1. amorphous Al₂O₃ film surface with an areal OH density of 7.2/nm², reaction MoCl5 → MoCl4* + Cl* at a full inhibitor layer of benzotriazole (bound by benzotriazole + OH* → C6H4N3* + H2O; 3.6 per nm²), surface cell area 1.11 nm², p = 10 Pa: transition-state theory on r2SCAN+rVV10 (remark: not checked against measurements; a structure isn't fully relaxed; from a constrained structure, not a true saddle; one patch of a glass that a learned potential made; the final products' energy is unknown; the slab has a lower form; the top may be a constrained point on the way into the layer; with estimated vibrations) log₁₀ of the net reaction rate per surface site (s⁻¹) at 250 °C, side reactions ignored -31.6, log₁₀ of the net reaction rate per surface site (s⁻¹) at 400 °C, side reactions ignored -25.1, log₁₀ of the net reaction rate per surface site (s⁻¹) at 550 °C, side reactions ignored -20.9
2. amorphous HfO₂ film surface with an areal OH density of 6.7/nm², reaction [C6H13S]* + HfCl4 → Cl* + [C6H13S]HfCl3 at a full inhibitor layer of hexanethiol (bound by HexSH + OH* → C6H13S* + H2O; 4.2 per nm²), surface cell area 1.19 nm², p = 10 Pa: transition-state theory on rev-vdW-DF2//r2SCAN+rVV10 (remark: not checked against measurements; from a constrained structure, not a true saddle; in the adsorbed product the ligand only bridges to the surface; one patch of a glass that a learned potential made; other bonds change too; the separated products may be too high; the top may be a constrained point on the way into the layer; with estimated vibrations) log₁₀ of the net reaction rate per surface site (s⁻¹) at 150 °C, side reactions ignored -5.3, log₁₀ of the net reaction rate per surface site (s⁻¹) at 250 °C, side reactions ignored -4.6, log₁₀ of the net reaction rate per surface site (s⁻¹) at 350 °C, side reactions ignored -4.0
3. amorphous MoO3 with 4.1 OH per nm² (a model of molybdenum's native oxide), reaction [C2H3O2]* + HfCl4 → Cl* + [C2H3O2]HfCl3* at a full inhibitor layer of acetic acid (bound by AcOH + OH* → C2H3O2* + H2O; 4.1 per nm²), 1.46 nm² cell, gas at 10 Pa: transition-state theory on rev-vdW-DF2//r2SCAN+rVV10 (remark: not checked against measurements; a lower path may exist; a structure isn't fully relaxed; a surface atom is drawn up, over an unknown barrier; from a constrained structure, not a true saddle; in the adsorbed product the ligand only bridges to the surface; one patch of a glass that a learned potential made; other bonds change too; the product can fall back, so it assumes a further step that takes 1 s; the reference layer relaxed to a lower form; with estimated vibrations) log₁₀ of the net reaction rate per surface site (s⁻¹) at 150 °C, side reactions ignored -2.1, log₁₀ of the net reaction rate per surface site (s⁻¹) at 250 °C, side reactions ignored -4.4, log₁₀ of the net reaction rate per surface site (s⁻¹) at 350 °C, side reactions ignored -5.9
4. amorphous Ta₂O₅ film surface with an areal OH density of 4.7/nm², reaction C5H7O2* + H2 → Hacac + H* at a full inhibitor layer of acetylacetone (enol) (bound by Hacac + OH* → C5H7O2* + H2O; 3.1 per nm²), surface cell area 1.27 nm², p = 10 Pa: transition-state theory on rev-vdW-DF2//r2SCAN+rVV10 (remark: r2SCAN+rVV10 missed its lab check on layers' densities and losses; one patch of a glass that a learned potential made; the loss may only thin the layer; the slab has a lower form) log₁₀ of the net reaction rate per surface site (s⁻¹) at 150 °C, side reactions ignored -14.3, log₁₀ of the net reaction rate per surface site (s⁻¹) at 250 °C, side reactions ignored -9.9, log₁₀ of the net reaction rate per surface site (s⁻¹) at 350 °C, side reactions ignored -7.1, log₁₀ of the net reaction rate per surface site (s⁻¹) at 450 °C, side reactions ignored -5.4